At the r²SCAN level, FeCu3Zn4 (P4/mmm) shows a d ln M/d ln V of 0.68 and a B of 133 GPa.
At the r2SCAN+rVV10 level, LiY4BiS8 (R3m) shows a calculated VBM–CBM gap of 2.32 eV.
According to r²SCAN, GdAu (Pm-3m) has an unscreened free-carrier plasma energy ħω_p of 5.00 eV, a lowest-energy plasmon of 11.63 eV, a plasmonic figure of merit −ε′/ε″ at 633 nm of 0.42, a solar absorptance αs (opaque) of 40 %, a daylight transmission at 10 nm thickness of 42 % and an average interband dielectric loss factor ε″ over the 800–2500 nm band of 31.
At the r2SCAN+U shifted to the HSE06 gap level, Cs4MoF7 (C2/m) shows a static refractive index n(0) of 1.52, a high-frequency dielectric constant of 2.30, a refractive index n (λ = 589 nm) of 1.53, a static electronic birefringence of 0.009, a birefringence at 589 nm of 0.009 and a V-number of 57.
According to r²SCAN, PuB6 (Pm-3m) has a reflectivity for light of wavelength 450 nm of 30 %, a reflectivity for light of wavelength 550 nm of 31 %, a reflectivity for light of wavelength 633 nm of 37 % and a reflectivity for light of wavelength 650 nm of 38 %.
According to r²SCAN, Pd14AlSn (P4/mmm) has a bulk elastic modulus of 180 GPa.
According to r²SCAN, Zr4CoAu (P4/mmm) has an average net Bader charge per Zr atom of 0.70 e, an average net Bader charge per Co atom of -1.38 e and an average net Bader charge per Au atom of -1.43 e.
At the r2SCAN + spin-orbit coupling level, Ga2HfBr4Cl2 (C2/m) shows a valence-band spin splitting Δv of 0.00 meV, a spin-splitting coefficient αVB of 0.00 eV Å, a magnitude of the conduction-band spin splitting of 0.00 meV and a spin-splitting coefficient αCB of 0.00 eV Å.